Simulation summary

DD-PBE0 on HSE06 geometries run on zinc-blende gallium monoarsenide (No. 216), point defect F_As, charge +1, spin 1/2, about Cs symmetry, nucleus: Ga with 3 As at 2.45 to 2.48 Å, with the most spin (remark: this charge is never the stable one) finished: Voronoi spin population of the atom = 0.360 electrons
RPBE//r²SCAN+rVV10 run on H-covered Si(110), reaction GeH4(g) + H* → GeH3* + H2(g) (exchange with a surface group; the molecule's Ge atom gives one of its own H atoms to the leaving group, and takes the surface's) at a surface Si atom, 1.25 nm² cell (remark: not checked against measurements) finished: forward reaction barrier from the adsorbed state = 1.99 eV, apparent barrier referenced to separated reactants = 2.07 eV, reverse activation barrier measured from the adsorbed final state = 1.97 eV, overall activation energy, largest rise from any state to a later one, with desorption included = 2.07 eV
r2SCAN meta-GGA run on Mo (Im-3m), in biaxial tension in (111), equal strains in the plane, free along its normal (remark: past the first instability in r2SCAN) finished: min. phonon freq. (6% biaxial strain, small-supercell q-points, excl. Γ acoustic modes, imaginary if < 0) = -0.83 THz, min. phonon freq. (10% biaxial strain, small-supercell q-points, excl. Γ acoustic modes, imaginary if < 0) = -3.24 THz, min. phonon freq. (16% biaxial strain, small-supercell q-points, excl. Γ acoustic modes, imaginary if < 0) = -4.25 THz
rev-vdW-DF2 run on single hydrogen adatom on bare TiN(111) ending in Ti (remark: not checked against measurements; the program warned about an electronic state) finished: adsorption energy relative to the free atom (negative = bound) = -3.778 eV
ωB97X-D3(BJ) run on gaseous SnCl3(OMe), name: trichloro(methoxo)tin finished: zero point energy (ZPE) = 1.248 eV
ωB97X-D3(BJ) run on gas-phase abstraction Ru(dmbd)(CO)3 + CH3 → Ru(CH3C(CH2)C(CH2)CH2)(CO)3 + CH4, dmbd: 2,3-dimethylbutadiene finished: ΔS of reaction at 1 bar and 298 K = -2.3 J/(mol K), ΣZPE(products) − ΣZPE(reactants) = 3.5 kJ/mol
transition-state theory on r²SCAN+rVV10 run on Cl-terminated Ge(001)-(2×1), reaction C (second layer) + Ge (top layer) → C (top layer) + Ge (second layer) (direct exchange between the top two layers; the two bonded atoms swap places directly, with no adatom or vacancy to help), periodic surface cell, 2.56 nm² (remark: not checked against measurements) finished: lg(k/s⁻¹) at 300 °C = -9.2, lg(k/s⁻¹) at 400 °C = -5.8, lg(k/s⁻¹) at 500 °C = -3.3
B2GP-PLYP-D3(BJ)//ωB97X-D3(BJ) run on gas-phase dissociative electron attachment e⁻ + Cu(acac)(OH2) → Cu(acac)⁻ + H2O, acac: acetylacetonato (remark: not checked against measurements) finished: thermochemical threshold at 0 K = 0.42 eV
ωB97M(2) with measured sublimation enthalpies run on reaction RuCl2(CO)3(g) + O3(g) → Ru(s) + 3 CO2(g) + Cl2(g) (remark: the same calculation in ωB97M-V missed its lab check) finished: reaction enthalpy at 298 K = -7.28 eV
ωB97M-V//ωB97X-D3(BJ) run on gas-phase dissociation SnMe2(OMe)2⁻ → SnMe2(OMe) + OCH3⁻ (remark: not checked against measurements) finished: dissociation energy at 0 K = 2.12 eV
r²SCAN + spin-orbit coupling + Boltzmann transport with a constant relaxation time run on molybdenum iridium boride Mo2IrB2 (No. 58), structure optimized with r2SCAN, axes chosen so that b > a > c (remark: the same calculation in r2SCAN missed its lab check on Hall coefficients for a constant mean free path; the mean Hall coefficient's sign depends on the scattering that is assumed) finished: ordinary Hall coefficient for B ∥ a and ωcτ ≪ 1 at 295 K (RH < 0 for electrons) = -3.92 ×10⁻¹⁰ m³/C, weak-field ordinary Hall coefficient at 295 K with the magnetic field along the b axis = -10.5 ×10⁻¹⁰ m³/C, low-field ordinary RH (295 K, H ∥ c) = 1.34 ×10⁻¹⁰ m³/C, ordinary RH at 295 K (low-field limit, directional average, negative if electron-like) = -4.36 ×10⁻¹⁰ m³/C
ωB97X-D3(BJ) run on WOF4 + AlCl3 → WOClF3 + AlCl2F (gas-phase ligand exchange) finished: W–F bond distance (reacting bond, first reactant) = 1.85 Å, Mayer bond order (MBO) of the reactive W–F bond in the first reactant = 1.02, atomic charge of W in the first reactant from Hirshfeld population analysis = 1.01 e, second reactant's reacting Al–Cl bond length = 2.07 Å, Mayer bond order (MBO) of the reactive Al–Cl bond in the second reactant = 1.27, Hirshfeld charge at the Al center of the second reactant = 0.54 e
a mean-field microkinetic model on rev-vdW-DF2 (worse than guessing on published processes) run on thermal ALD of TiAl on Al-terminated γ-TiAl(110) from Ti(N(CH3)2)4, then AlH3(N(CH3)3), doses: 10 Pa for 2 s then 100 Pa for 10 s, with 5 s purges (remark: this model missed its lab check; the model has no sink for the precursor's carbon, so any that stays limits growth; some by-products' volatility is assumed; saturation is unsure, as dense layers rebuild the surface; growth, off the film's composition, with solid AlN favoured; the co-reactant alone keeps depositing its own metal) finished: net Al loading per cycle at T = 200 °C = 1.4 atoms/nm², net Ti loading per cycle at T = 200 °C = 0.48 atoms/nm²
RPBE at r²SCAN's lattice run on C-type yttrium sesquioxide, point defect Si_Y, charge -1, C1 symmetry, local vibrational mode: the highest of 3 (remark: its lab check passed, but had no case like this) finished: vibrational frequency in the harmonic approximation = 737 cm^-1
LAK on r²SCAN geometries run on amorphous InGaZnO_x (In/Ga/Zn molar ratio 3/1/1), In atom (bonded to 5 O; 3.98 Å from the defect) at interstitial H (charge -1; as a hydroxyl; nearest metals In at 2.4 Å, In at 2.5 Å, In at 2.9 Å, Ga at 2.9 Å and Ga at 3.3 Å) (remark: such values missed their lab check, which had only other elements; a learned potential made the glass; metals trap two of the electrons, and in HSE06 such forms are almost never as stable as charge +1) finished: C_Q(¹¹⁵In) = -76 MHz
HISS run on interstitial H in amorphous InGaZnO4 of low density (4.75 g/cm³), 168-atom sample no. 2 (remark: a learned potential made the glass; the activation energy is too high, to judge by measurements) finished: effective long-range hopping barrier with the deepest site as energy zero, charge +1 = 1.83 eV